First-principles data

Bi4As3 (R-3m) / GGA-PBEsol / density of states within about 0.4 eV of the Fermi energy 0.499 states/eV per atom
Mg4In3 (P63/m) / r2SCAN+SOC / density of states within about 0.4 eV of the Fermi energy 0.393 states/eV per atom
SrCaNb$_2$O$_6$ (I$\bar{4}$2m, #121), Mg incorporated on the Ca sublattice (MgCa), 1/4 substitution / HSEsol / density of states within about 0.4 eV of the Fermi energy 0.245 states/eV per atom
Zr$_2$PdNi$_3$Al$_2$ (P3m1, #156) / MS0 / density of states within about 0.4 eV of the Fermi energy 0.582 states/eV per atom